Computed values

Crystal, Symmetry, Method, Remark, Result, experimental value
trigonal ZnTlLiSe2, P3m1, DFT-r2SCAN, -, mass of selenium liberated in step 1 relative to initial sample mass 9.1 %, -
trigonal Cr2RbCs3O8, P-3m1, DFT-r2SCAN, -, volumetric mass density 4.03 g/cm^3; cohesive energy of the solid 4.47 eV/atom, -
spinel Cr2MnO4, -, DFT-r2SCAN, -, volumetric mass density 4.97 g/cm^3; energy relative to competing phases -45 meV per atom; cohesive energy of the solid 5.43 eV/atom, density = 4.97 g/cm³ (spinel)
La5In3Br, P63/mcm, DFT-r2SCAN, -, formation energy -0.84 eV/atom, -
cubic MnCu3Te4, P-43m, DFT-r2SCAN, -, calculated electronic band gap 0.00 eV, -
monoclinic RuKS2, C2/c, r2SCAN+rVV10, -, volumetric mass density 3.65 g/cm^3; energy relative to competing phases 126 meV per atom; cohesive energy of the solid 4.21 eV/atom; electronic density of states at the Fermi level N(EF) 0.47 per eV per atom, -
rhombohedral MnGeTe3, R-3, DFT-r2SCAN, -, maximum local moment m_max 4.18 Bohr magnetons; Js 0.31 T; magnitude of the spin polarization at the Fermi level 100 %; energetic preference for ferromagnetism over the lowest-lying alternative ordering 37 meV per magnetic atom, -
orthorhombic CrDyB4, Pbam, r2SCAN+rVV10, 4f moments left out, maximum local moment m_max 1.62 Bohr magnetons; Js 0.00 T; magnitude of the spin polarization at the Fermi level 0.0 %; energetic preference for ferromagnetism over the lowest-lying alternative ordering -215 meV per magnetic atom, -